Calculated properties

According to a collision-limit estimate on CCSD(T)//PBE0-D3(BJ), the gas-phase reaction IF5 → IF4 + F (remark: not checked against measurements) has an upper limit of log10 k∞ (k∞ in s⁻¹) at 200 °C of -23.9, an upper limit of log10 k∞ (k∞ in s⁻¹) at 300 °C of -16.6 and an upper limit of log10 k∞ (k∞ in s⁻¹) at 400 °C of -11.5.
According to a collision-limit estimate on ωB97M-V//PBE0-D3(BJ), the gas-phase reaction ZnMeI → ZnMe + I (remark: not checked against measurements) has an upper limit of log10 k∞ (k∞ in s⁻¹) at 200 °C of -19.7, an upper limit of log10 k∞ (k∞ in s⁻¹) at 300 °C of -13.4 and an upper limit of log10 k∞ (k∞ in s⁻¹) at 400 °C of -9.0.
At the a collision-limit estimate on PBE0-D3(BJ) level, the gas-phase reaction Mg(NEtMe)2 → Mg(NEtMe) + NEtMe (remark: not checked against measurements) shows an upper limit of log10 k∞ (k∞ in s⁻¹) at 200 °C of -10.1, an upper limit of log10 k∞ (k∞ in s⁻¹) at 300 °C of -4.9 and an upper limit of log10 k∞ (k∞ in s⁻¹) at 400 °C of -1.2.
At the a collision-limit estimate on CCSD(T)//PBE0-D3(BJ) level, the gas-phase reaction InMe3(NMe3) → InMe3 + NMe3 (remark: not checked against measurements) shows an upper limit of log10 k∞ (k∞ in s⁻¹) at 200 °C of 8.9, an upper limit of log10 k∞ (k∞ in s⁻¹) at 300 °C of 10.5 and an upper limit of log10 k∞ (k∞ in s⁻¹) at 400 °C of 11.6.